DFT results

According to PBEsol ΔSCF on r2SCAN+rVV10 geometries, an S atom (in FS; bonded to F, and to 2 Ru of the surface) of reacted SF4 (split into FS (on Ru), F (on Al) and 2 × F (on Al and Ru)) on bare (110) face of RuAl (coverage 1.00 per nm²) (remark: its lab check passed, but had no case like this; other products may be lower) has a S 2p3/2 binding energy (referenced to the Fermi level, calibrated to one measured line) of 163.10 eV.
According to RPBE ΔSCF on r2SCAN+rVV10 geometries, an S atom (in CH3O2S; bonded to 2 O and C, and to Ru of the surface) of reacted MeSO3H (split into CH3O2S (on Ru) and OH (on Ru)) on bare Ru(0001) (coverage 0.99 per nm²) (remark: its lab check passed, but had no case like this; other products may be lower) has a S 2p3/2 binding energy (referenced to the Fermi level, calibrated to one measured line) of 166.14 eV.